Calculated properties

Task: estimate the r2SCAN result for a (110)-oriented surface of monoclinic Pb3Sn2Se2Te3 (C2/m, No. 12) (d_slab = 8.3 Å).
Answer: mean nearest-neighbour distance 2.862 Å, extent of the slab's atomic coordinates along the surface normal 7.226 Å and closest atom–atom distance 2.789 Å

Q: What does PET-OMat-S (machine-learned potential) give for neutral V_Ta (14-fold site) in tetragonal Ta3Cu2 (I4/mmm, No. 139) (supercell of 25 atoms, under copper-rich conditions)?
A: The formation enthalpy is 2.62 eV.

Task: estimate the HSE06 result for orthorhombic Ta5Ru6Pt (Immm, No. 71).
Answer: N(E) within ~0.4 eV of EF 0.350 states/eV per atom

Task: estimate the MACE-MPA-0 (machine-learned potential) result for a (110)-oriented surface of tetragonal RuZn4 (I4/m, No. 87) (d_slab = 13.2 Å).
Answer: surface energy per unit area 0.93 J/m^2

Task: estimate the PBEsol result for Ga_Si (site 3 of 3) in orthorhombic Sr2Pd3ZnSi4 (C222, No. 21) (substitution level 1/12).
Answer: ΔE_sub 0.13 eV

Q: What does HSE06 give for a (001)-oriented surface of monoclinic MgAgF4 (P2_1/c, No. 14) (d_slab = 8.1 Å)?
A: The N(E) within ~0.2 eV of EF is 0.407 states/eV per atom.

Task: estimate the vdW-DF-cx result for Mg4Co3RhSi2 (Amm2) (remark: doubtful: it includes the strain energy of another functional's geometry).
Answer: ΔE_mix vs. P4/mbm Mg2Co2Si and P4/mbm Mg2Rh2Si 6.671 meV/atom

Task: estimate the DD-r²SCANH result for P_O in tetragonal MoOCl4 (I4, No. 79) (substitution level 1/4) (remark: doubtful: the run may have ended in a false, metastable or unconverged electronic or spin state).
Answer: calculated width of the largest electronic gap close to EF 0.877 eV

Task: estimate the r²SCAN-L result for monoclinic KLaHfZrO6 (Cm, No. 8).
Answer: electron band mass 0.60 m_e

Task: estimate the N12 result for triclinic Mn3Fe6Co2Ni4 (P-1, No. 2) (remark: doubtful: it includes the strain energy of another functional's geometry).
Answer: ΔE_mix vs. R-3m MnFe2Co2 and R-3m MnFe2Ni2 -2.534 meV/atom

Q: What does PBEsol give for Zr substituting for Ti (7-fold site) in Ti5Te4 (I4/m) (1 in 15)?
A: The N(E) within ~0.4 eV of EF is 0.822 states/eV per atom.

Task: estimate the SevenNet-0 (machine-learned potential) result for Cs4RbCuSb2 (R-3m).
Answer: elastic stiffness coefficient c44 6.76 GPa, frequency of the highest optical mode at Γ in the computed cell 216.8 cm⁻¹, ΔE_mix vs. R-3m Cs5CuSb2 and R-3m Rb5CuSb2 5.318 meV/atom, Poisson's ratio νH in the Hill approximation 0.283, polycrystalline P-wave velocity 2.347 km/s and transverse sound velocity vt of the polycrystalline aggregate 1.291 km/s